Calculated properties

SnPbCa2Si2O10 (P21) by r²SCAN -> formation energy per atom -2.51 eV per atom